[r2SCAN+rVV10] a free-standing (001) film of 6 cation layers cut from polar orthorhombic (Pca21) ZrO2, polar axis c, with 1 × (Cl⁻ added on the positive face and H⁺ added on the negative face) per 27 Å² cell (remark: not checked against measurements): surface stress fxx (x along the 5.06 Å cell edge, tensile > 0) = 0.90 N/m, surface stress in the in-plane direction orthogonal to the 5.06 Å edge of the surface cell (positive values tensile) = -1.49 N/m, magnitude of the shear component of the surface stress along the 5.06 Å axis = 0.88 N/m